First-principles data

At the r2SCAN+rVV10 level, a Pca2_1 ZrO2 (110) slab in vacuum (8 cation layers) (polarization along c, HF adsorbed on both sides, 3 per side per 37 Å² surface cell) (remark: not checked against measurements) shows a mean bond length of F bound to 1 cation (at the surface) of 1.98 Å, a mean Bader charge of F bound to 1 cation (at the surface) of -0.74 e, a mean bond length of F bound to 2 cations (at the surface) of 2.18 Å, a mean Bader charge of F bound to 2 cations (at the surface) of -0.78 e, a mean bond length of O bound to 3 cations (at the surface) of 2.10 Å and a mean Bader charge of O bound to 3 cations (at the surface) of -1.31 e. According to r2SCAN+rVV10, a free-standing (111) film of 3 cation layers cut from polar orthorhombic (Pca21) Hf0.5Zr0.5O2 (polar axis c, Hf and Zr in alternate planes, with 4 × (O replaced by 2 F) on each face per 45 Å² cell) (remark: not checked against measurements; it may have no barrier to the lower form; only metastable) has a mean bond length of F bound to 1 cation (at the polarization's negative face) of 1.90 Å, a mean Bader charge of F bound to 1 cation (at the polarization's negative face) of -0.67 e, a mean bond length of F bound to 2 cations (at the polarization's negative face) of 2.10 Å, a mean Bader charge of F bound to 2 cations (at the polarization's negative face) of -0.72 e, a mean bond length of F bound to 3 cations (at the polarization's negative face) of 2.23 Å and a mean Bader charge of F bound to 3 cations (at the polarization's negative face) of -0.78 e. According to r2SCAN+rVV10, a Pca2_1 HfO2 (011) slab in vacuum (8 cation layers) (polar axis [001], (1×2) surface cell of 74 Å² with 3 × (F⁻ adsorbed on the P+ surface, F substituted for O on the P− surface)) (remark: not checked against measurements; it may have no barrier to the lower form; only metastable) has a mean bond length of F bound to 1 cation (at the polarization's positive face) of 1.91 Å, a mean Bader charge of F bound to 1 cation (at the polarization's positive face) of -0.70 e, a mean bond length of F bound to 2 cations (at the polarization's positive face) of 2.17 Å, a mean Bader charge of F bound to 2 cations (at the polarization's positive face) of -0.77 e, a mean bond length of O bound to 2 cations (at the polarization's positive face) of 2.00 Å and a mean Bader charge of O bound to 2 cations (at the polarization's positive face) of -1.27 e.